DFT results

Within r2SCANh, Cu3 O4 Si1 (P4/n, no. 85) is found to have a net magnetic moment μ of 0.00 μB per atom.
Hf1 N2 W1 (P4/mmm, no. 123) was studied in DFT-r2SCAN (remark: the magnetic order is undecided), where its net magnetic moment μ equals 0.00 μB per atom.